First-principles data

According to r2SCAN, Hf₂SnBaO₆ (Pmm2) has an effective mass of electrons of 0.89 m0.
At the PBE level, ordered Ga₀.₅Al₀.₅Bi (P-4m2) (remark: doubtful) shows a VRH shear modulus G of 15.75 GPa, an aggregate Young's modulus Y (VRH) of 41.38 GPa, an elastic stiffness constant C11 of 55.33 GPa, an elastic stiffness constant C12 of 29.38 GPa, an elastic stiffness constant C13 of 27.19 GPa and an elastic stiffness constant C33 of 55.07 GPa.
At the PBE level, ordered Hf₀.₂₅Zr₀.₇₅O₂ (Amm2) shows an effective mass of electrons of 0.84 m0.
At the PET-OMat-S (machine-learned potential) level, Ag₂MgSiS₄ (Pmn2₁) shows an enthalpy of formation of -0.66 eV/atom.
At the PBEsol level, ordered In₁.₅Al₀.₅O₃ (R3) (-2.4% uniaxial strain along [0001]) shows an effective mass of electrons of 0.19 m0.
At the PET-OMat-S (machine-learned potential) level, ordered InP₀.₅As₀.₅ (P-4m2) (+2% biaxial strain in the (100) plane) (remark: without LO-TO splitting) shows a top zone-centre optical mode of 272 1/cm.
According to PBEsol, LaSO (Cmce) (-0.75% uniaxial strain along [100]) has a strain energy per atom of 0.375 meV/atom and a uniaxial stress σ (positive in tension) of -0.845 GPa.
At the r2SCAN+D3(BJ) level, Si₂O₃H₂ (R-3) (+1.2% uniaxial strain along [0001]) shows an effective mass of electrons of 1.34 m0.
At the LDA level, ZnPbSSe (P3m1) (+3% uniaxial strain along [0001], other dimensions held) shows a lowest zone-centre optic mode frequency (negative when imaginary) of 13.71 1/cm.
According to MACE-MPA-0 (machine-learned potential), Sr3SiS (P3m1) has a lowest zone-centre optic mode frequency (negative when imaginary) of 42.66 1/cm.
According to LDA, HfN (P6₃/mmc) has a calculated VBM–CBM gap of 0.00 eV. When HfN (Fm-3m) is measured, the band gap is 0 eV (a metal, no gap).
According to PBEsol, Na₆SiWO₈ (P2) (+0.5% biaxial strain in the (100) plane) has a strain energy per atom of 0.242 meV/atom and a mean in-plane normal stress in the tension-positive convention of 0.663 GPa.